r2SCANh gives monoclinic SrAu2SnSe2S2 in C2 (remark: doubtful: it includes the strain energy of another functional's geometry) an energy of mixing from SrAu2SnSe4 and SrAu2SnS4 in the I222 structure of -1.241 meV/atom.